[LAK with a full core hole on r2SCAN geometries] Ga₂O₃ in the amorphous state, O atom (neighbours Ga at 1.89 Å (which has 5 O), Ga at 1.90 Å (4 O), Ga at 1.93 Å (4 O); 3.84 Å from the defect) at an O vacancy (charge +2; the missing O was bonded to 3 Ga; nearest metals Ga at 1.7 Å, Ga at 2.0 Å, Ga at 2.0 Å, Ga at 3.0 Å and Ga at 3.5 Å), broadened by 1 eV, energy scale aligned to the experimental peak of ZnO (remark: not checked against measurements; a learned potential made the glass; includes a lasting rearrangement of the glass): X-ray absorption cross-section σ at O K-edge peak 1 of 3 = 1.36 Mb, O K-edge XAS intensity at the top of peak 2 of 3 (as a cross section) = 0.77 Mb, O K-edge XANES peak cross-section (peak 3 of 3) = 0.42 Mb
[r2SCAN with half a core hole] In₂O₃ in the amorphous state, O atom (neighbours In at 2.05 Å (which has 6 O), In at 2.11 Å (6 O), In at 2.20 Å (6 O), In at 2.23 Å (6 O)), sample 4, generated by quenching, no defect introduced, smeared by 1 eV, energy axis anchored to the peak position measured for ZnO (remark: not checked against measurements; a learned potential made the glass): X-ray absorption cross-section σ at O K-edge peak 1 of 2 = 1.02 Mb, O K-edge XAS intensity at the top of peak 2 of 2 (as a cross section) = 1.22 Mb
[r2SCAN with a full core hole] InGaZnO₄ in the amorphous state, O atom (neighbours Ga at 1.85 Å (which has 4 O), Zn at 1.95 Å (5 O), Ga at 2.00 Å (5 O)), sample 6, generated by quenching, no defect introduced, smeared by 1 eV, energy axis anchored to the peak position measured for ZnO (remark: not checked against measurements; a learned potential made the glass): X-ray absorption cross-section σ at O K-edge peak 1 of 3 = 0.91 Mb, O K-edge XAS intensity at the top of peak 2 of 3 (as a cross section) = 0.98 Mb, O K-edge XANES peak cross-section (peak 3 of 3) = 0.46 Mb
[r2SCAN with a full core hole] a-In-Zn-O (cation ratio In:Zn = 1:3), O atom (neighbours Zn at 1.96 Å (which has 4 O), In at 2.18 Å (6 O), In at 2.26 Å (6 O), In at 2.38 Å (6 O); 3.27 Å from the defect) at an O vacancy (charge 0; the missing O was bonded to 1 In and 3 Zn; nearest metals Zn at 1.8 Å, Zn at 1.8 Å, Zn at 1.8 Å, In at 2.2 Å and Zn at 3.1 Å), broadened by 1 eV, energy scale aligned to the experimental peak of ZnO (remark: not checked against measurements; a learned potential made the glass; includes a lasting rearrangement of the glass): X-ray absorption cross-section σ at O K-edge peak 1 of 2 = 0.83 Mb, O K-edge XAS intensity at the top of peak 2 of 2 (as a cross section) = 0.93 Mb
[r2SCAN with a full core hole] amorphous In-Ga-Zn oxide (In:Ga:Zn = 1:1:4), O atom (neighbours Ga at 1.87 Å (which has 4 O), Zn at 2.04 Å (4 O), In at 2.18 Å (5 O), Zn at 2.23 Å (5 O)), defect-free, quenched sample 3, 1 eV broadening, energy scale calibrated to ZnO's measured peak (remark: not checked against measurements; a learned potential made the glass): X-ray absorption cross-section σ at O K-edge peak 1 of 4 = 1.05 Mb, O K-edge XAS intensity at the top of peak 2 of 4 (as a cross section) = 1.10 Mb, O K-edge XANES peak cross-section (peak 3 of 4) = 0.41 Mb, O K-edge absorption cross section at the 4th of 4 peaks = 0.48 Mb
[r2SCAN with a full core hole] In-Ga-Zn oxide (amorphous, 3:1:2 metal atomic ratio), O atom (neighbours Zn at 1.96 Å (which has 4 O), In at 2.07 Å (5 O), In at 2.34 Å (6 O)), sample 3, generated by quenching, no defect introduced, smeared by 1 eV, energy axis anchored to the peak position measured for ZnO (remark: not checked against measurements; a learned potential made the glass): X-ray absorption cross-section σ at O K-edge peak 1 of 3 = 0.81 Mb, O K-edge XAS intensity at the top of peak 2 of 3 (as a cross section) = 0.90 Mb, O K-edge XANES peak cross-section (peak 3 of 3) = 0.41 Mb
[r2SCAN with a full core hole] a-In-Zn-O (cation ratio In:Zn = 1:1), O atom (neighbours In at 2.10 Å (which has 6 O), In at 2.18 Å (5 O), In at 2.20 Å (6 O), In at 2.22 Å (6 O)), sample 1, generated by quenching, no defect introduced, smeared by 1 eV, energy axis anchored to the peak position measured for ZnO (remark: not checked against measurements; a learned potential made the glass): X-ray absorption cross-section σ at O K-edge peak 1 of 2 = 0.88 Mb, O K-edge XAS intensity at the top of peak 2 of 2 (as a cross section) = 1.05 Mb
[r2SCAN with half a core hole] In-Ga-Zn oxide (amorphous, 1:3:2 metal atomic ratio), O atom (of a hydroxyl; neighbours Zn at 2.02 Å (which has 4 O), Ga at 2.14 Å (6 O), In at 2.28 Å (5 O); H at 0.972 Å; 0.97 Å from the defect) at interstitial H (charge +1; as a hydroxyl; nearest metals Zn at 2.4 Å, Zn at 2.5 Å, Ga at 2.6 Å, Zn at 2.7 Å and In at 2.7 Å), broadened by 1 eV, energy scale aligned to the experimental peak of ZnO (remark: not checked against measurements; a learned potential made the glass): X-ray absorption cross-section σ at O K-edge peak 1 of 3 = 1.26 Mb, O K-edge XAS intensity at the top of peak 2 of 3 (as a cross section) = 1.19 Mb, O K-edge XANES peak cross-section (peak 3 of 3) = 0.80 Mb
[r2SCAN with a full core hole] amorphous In-Ga-Zn oxide (In:Ga:Zn = 4:2:3), O atom (neighbours Zn at 1.87 Å (which has 4 O), In at 2.06 Å (5 O), In at 2.08 Å (6 O)), defect-free, quenched sample 2, 1 eV broadening, energy scale calibrated to ZnO's measured peak (remark: not checked against measurements; a learned potential made the glass): X-ray absorption cross-section σ at O K-edge peak 1 of 3 = 0.75 Mb, O K-edge XAS intensity at the top of peak 2 of 3 (as a cross section) = 0.81 Mb, O K-edge XANES peak cross-section (peak 3 of 3) = 0.48 Mb
[r2SCAN with half a core hole] In-Ga-Zn oxide (amorphous, 5:1:6 metal atomic ratio), O atom (neighbours Ga at 1.84 Å (which has 4 O), In at 2.21 Å (6 O), In at 2.36 Å (5 O)), sample 3, generated by quenching, no defect introduced, smeared by 1 eV, energy axis anchored to the peak position measured for ZnO (remark: not checked against measurements; a learned potential made the glass): X-ray absorption cross-section σ at O K-edge peak 1 of 3 = 0.98 Mb, O K-edge XAS intensity at the top of peak 2 of 3 (as a cross section) = 1.02 Mb, O K-edge XANES peak cross-section (peak 3 of 3) = 0.75 Mb
[r2SCAN with half a core hole] In-Ga-Zn oxide (amorphous, 3:1:1 metal atomic ratio), O atom (of a hydroxyl; neighbours In at 2.14 Å (which has 4 O), In at 2.25 Å (6 O), In at 2.40 Å (6 O); H at 0.990 Å; 0.99 Å from the defect) at interstitial H (charge +1; as a hydroxyl; nearest metals In at 2.6 Å, In at 2.7 Å, In at 2.8 Å, Ga at 2.8 Å and In at 3.0 Å), broadened by 1 eV, energy scale aligned to the experimental peak of ZnO (remark: not checked against measurements; a learned potential made the glass): X-ray absorption cross-section σ at O K-edge peak 1 of 3 = 0.87 Mb, O K-edge XAS intensity at the top of peak 2 of 3 (as a cross section) = 1.44 Mb, O K-edge XANES peak cross-section (peak 3 of 3) = 1.55 Mb
[r2SCAN with half a core hole] In-Ga-Zn oxide (amorphous, 10:1:1 metal atomic ratio), O atom (neighbours Ga at 1.87 Å (which has 4 O), In at 2.11 Å (5 O), In at 2.22 Å (5 O)), sample 1, generated by quenching, no defect introduced, smeared by 1 eV, energy axis anchored to the peak position measured for ZnO (remark: not checked against measurements; a learned potential made the glass): X-ray absorption cross-section σ at O K-edge peak 1 of 3 = 0.95 Mb, O K-edge XAS intensity at the top of peak 2 of 3 (as a cross section) = 1.17 Mb, O K-edge XANES peak cross-section (peak 3 of 3) = 0.61 Mb
[r2SCAN with half a core hole] In-Ga-Zn oxide (amorphous, 4:1:1 metal atomic ratio), O atom (neighbours Ga at 1.85 Å (which has 4 O), In at 2.15 Å (6 O), In at 2.20 Å (5 O), In at 2.54 Å (6 O)), sample 1, generated by quenching, no defect introduced, smeared by 1 eV, energy axis anchored to the peak position measured for ZnO (remark: not checked against measurements; a learned potential made the glass): X-ray absorption cross-section σ at O K-edge peak 1 of 2 = 0.87 Mb, O K-edge XAS intensity at the top of peak 2 of 2 (as a cross section) = 1.16 Mb
[r2SCAN with half a core hole] a-In-Ga-O (cation ratio In:Ga = 1:1), O atom (neighbours Ga at 1.83 Å (which has 4 O), In at 2.05 Å (5 O), In at 2.19 Å (6 O); 2.9 Å from the defect) at an O vacancy (charge 0; the missing O was bonded to 3 In; nearest metals In at 1.7 Å, In at 1.9 Å, In at 2.6 Å, Ga at 3.4 Å and Ga at 3.5 Å), broadened by 1 eV, energy scale aligned to the experimental peak of ZnO (remark: not checked against measurements; a learned potential made the glass): X-ray absorption cross-section σ at O K-edge peak 1 of 4 = 1.03 Mb, O K-edge XAS intensity at the top of peak 2 of 4 (as a cross section) = 0.89 Mb, O K-edge XANES peak cross-section (peak 3 of 4) = 0.70 Mb, O K-edge absorption cross section at the 4th of 4 peaks = 0.51 Mb
[r2SCAN with a full core hole] a-In-Ga-O (cation ratio In:Ga = 3:1), O atom (neighbours In at 2.04 Å (which has 6 O), In at 2.07 Å (6 O), In at 2.12 Å (6 O)), sample 3, generated by quenching, no defect introduced, smeared by 1 eV, energy axis anchored to the peak position measured for ZnO (remark: not checked against measurements; a learned potential made the glass): X-ray absorption cross-section σ at O K-edge peak 1 of 4 = 0.96 Mb, O K-edge XAS intensity at the top of peak 2 of 4 (as a cross section) = 0.57 Mb, O K-edge XANES peak cross-section (peak 3 of 4) = 0.67 Mb, O K-edge absorption cross section at the 4th of 4 peaks = 0.74 Mb
[r2SCAN with a full core hole] In-Ga-Zn oxide (amorphous, 1:1:2 metal atomic ratio), O atom (neighbours Ga at 1.82 Å (which has 4 O), Zn at 1.92 Å (4 O), Zn at 1.95 Å (3 O); 3.47 Å from the defect) at an O vacancy (charge 0; the missing O was bonded to 2 In and 2 Zn; nearest metals Zn at 1.7 Å, In at 2.2 Å, In at 2.6 Å, Zn at 3.0 Å and Ga at 3.1 Å), broadened by 1 eV, energy scale aligned to the experimental peak of ZnO (remark: not checked against measurements; a learned potential made the glass): X-ray absorption cross-section σ at O K-edge peak 1 of 2 = 0.87 Mb, O K-edge XAS intensity at the top of peak 2 of 2 (as a cross section) = 1.02 Mb